Calculated properties

CsLiTeBr2Cl4 (C2) / BLYP+D3(BJ) / mixing energy relative to CsLiTeCl$_6$ and CsLiTeBr$_6$ in the P312 structure: -6.695 meV per atom